Computed values

HSE06 run on IrAsTe in P213, (001) surface, 6.2 Å film finished: computed band gap = 1.0 eV
PET-OMAD-S+D3(BJ) (machine-learned potential) run on RbK3Te2Br8I4 in Pm finished: atomic volume = 33 Å^3/atom
HSE06 run on chalcopyrite MgSiAs2, Pt on the Si site, 1 out of 16 finished: energy of substitution = 1.8 eV
PBEsol run on VGeO4 in I41md, (110)-oriented surface, 6.6 Å slab finished: net magnetic moment μ = 0.2 μB per atom
r2SCAN run on Tl2Co3O8 in C2/m finished: formation energy per atom = -1.1 eV/atom
PBEsol run on Hg2SeS in Cm finished: computed band gap = 0.0 eV
LDA run on Ru3CoNiAl5 in P4mm, (110) surface, 4.2 Å film finished: average DOS within approximately ±0.2 eV of the Fermi level = 1.148 states/eV per atom, spin polarisation near the Fermi level = -19.84 %, maximum spin magnetic moment on a single atom = 0.872 μB
HSE06 run on ZrMg, (001)-oriented film, ~10 Å thick ({100} of the parent cubic lattice), outermost Mg replaced by Cd finished: work function Φ = 3.5 eV
r2SCAN run on GaIr2Hf in Fmmm finished: atomic volume = 16 Å^3/atom
r2SCAN run on RhMgSr2O6 in R-3, Eu on the Sr site, 1 out of 6 (remark: not the ground state) finished: average DOS within approximately ±0.4 eV of the Fermi level = 0.293 states/eV per atom, spin polarisation near the Fermi level = -41.21 %, total spin moment per cell = 14.42 μB, maximum spin magnetic moment on a single atom = 6.207 μB
PBEsol run on CuScSe2 in C2/m, (100)-oriented surface, 12.5 Å slab finished: computed lowest direct bandgap = 0.554 eV
PBEsol+D3 run on Ca6S2OCl6 in P-31m finished: formation energy per atom = -2.6 eV/atom